Simulation summary

r²SCAN run on cubic Ni2GaO4 (Fd-3m, No. 227), element: Ga finished: mean screening shift of the Ga 2p3/2 core level = 1.15 eV